Computed values

When orthorhombic CuFeSeTe (space group Pmm2) is calculated with LDA (VWN) (remark: doubtful), the electronic density of states near the Fermi level (within about 0.4 eV) is 0.446 states/eV per atom. We ran DFT-PBE on tetragonal Ba2Cu3O4Cl2 (space group I4/mmm) and found that its electronic density of states near the Fermi level (within about 0.4 eV) is 0.286 states/eV per atom. We ran rev-vdW-DF2 on rhombohedral InBN2 (space group R32) (remark: doubtful) and found that its electronic density of states near the Fermi level (within about 0.4 eV) is 0.133 states/eV per atom. When monoclinic MnFeNi (space group Cm) (+1.5% [010] uniaxial strain, lateral dimensions fixed) is calculated with DFT-PBE, the electronic density of states near the Fermi level (within about 0.4 eV) is 1.357 states/eV per atom, the highest spin magnetic moment among all atomic sites is 2.020 μ_B, the strain energy per atom is 2.653 meV per atom and the uniaxial stress (tension positive) is 5.038 GPa. When Sn4Ge9C3 (space group P3m1) is calculated with DFT-PBEsol, the electronic density of states near the Fermi level (within about 0.4 eV) is 0.173 states/eV per atom. We ran DFT-PBEsol on monoclinic TaMoN2 (space group C2/m) (-2.4% [010] uniaxial strain, lateral dimensions fixed) and found that its electronic density of states near the Fermi level (within about 0.4 eV) is 0.374 states/eV per atom. We ran rev-vdW-DF2 on orthorhombic Li2NbSe2 (space group Fmm2) and found that its electronic density of states near the Fermi level (within about 0.4 eV) is 0.670 states/eV per atom and its ΔE relative to the P-4m2 ordered structure (67% unlike pairs) is -76.95 meV per atom. We ran r2SCAN+rVV10 on tetragonal RuIrO4 (space group P-42_1m) (+3% biaxial strain in (110), no Poisson relaxation) and found that its electronic density of states near the Fermi level (within about 0.4 eV) is 0.496 states/eV per atom. When cubic palladium diselenide (space group Pa-3) ((001) in-plane biaxial strain of +3%) is calculated with r2SCAN+rVV10, the electronic density of states near the Fermi level (within about 0.4 eV) is 0.542 states/eV per atom. We ran DFT-PBEsol on In4Al2As3Sb3 (space group Amm2) (at 3 GPa) and found that its electronic density of states near the Fermi level (within about 0.4 eV) is 0.308 states/eV per atom. When orthorhombic WTiO4 (space group Pmn2_1) ((001) in-plane biaxial strain of +2%) is calculated with DFT-r2SCAN, the electronic density of states near the Fermi level (within about 0.4 eV) is 0.432 states/eV per atom, the strain energy per atom is 7.517 meV per atom and the ⟨σ∥⟩ (tension positive) is 5.700 GPa. When trigonal ordered Si1.5Ge0.5C (space group P3m1) is calculated with rev-vdW-DF2, the electronic density of states near the Fermi level (within about 0.4 eV) is 0.226 states/eV per atom. We ran DFT-PBEsol on monoclinic CSi2 (space group C2/m) and found that its electronic density of states near the Fermi level (within about 0.4 eV) is 0.290 states/eV per atom. When Hf3TiAl2C2 (space group P-3m1) (+1.5% biaxial strain in the (0001) plane) is calculated with DFT-r2SCAN, the electronic density of states near the Fermi level (within about 0.4 eV) is 0.305 states/eV per atom and the ⟨σ∥⟩ (tension positive) is 4.934 GPa. We ran PBE+D3(BJ) on orthorhombic rhenium ditelluride (space group Pnma) and found that its electronic density of states near the Fermi level (within about 0.4 eV) is 0.550 states/eV per atom. When monoclinic NaVS2 (space group C2/m) ((001) in-plane biaxial strain of +4.5%) is calculated with DFT-PBE (remark: doubtful), the electronic density of states near the Fermi level (within about 0.4 eV) is 0.746 states/eV per atom.